{"compound": "MgEr2Si2 (110)", "space_group": "No. 127", "method": "r2SCAN meta-GGA", "work function [eV]": 3.4}
{"compound": "HfCuSi2", "space_group": "P4/nmm", "system": "(113) surface", "method": "r2SCAN meta-GGA", "work function [eV]": 4.1}
{"compound": "CuGeAs2 (001)", "space_group": "No. 122", "method": "r2SCAN meta-GGA", "work function [eV]": 5.0}
{"compound": "ZnHf2N (001)", "space_group": "No. 63", "method": "r2SCAN meta-GGA", "work function [eV]": 3.5}
{"compound": "CuTiSiAs (102)", "space_group": "No. 129", "method": "r2SCAN meta-GGA", "work function [eV]": 4.4}